DFT results

When chromium tetraphosphide in C2/c is calculated with r2SCAN, the elastic constant C46 is 18.4 GPa.